First-principles data

## IGZO in P2/m, No. 10, vacancy-vacancy pair (V_Ga–V_O), Ga and Zn ordered in rows, charge 0, spin 1/2, on the O site with 2 Ga and 2 Zn at a mean 1.99 Å, about C1 symmetry, nucleus: O with 3 In at 2.10 to 2.11 Å, 3.1 Å from the atom with the most spin
r²SCAN on HSE06 geometries results
remark: in a test radical the isotropic part was over 25% off the all-electron value
isotropic hyperfine interaction with the oxygen-17 nucleus: -9.33 MHz
anisotropic part b of the ¹⁷O hyperfine interaction (A∥ = a_iso + 2b): -8.20 MHz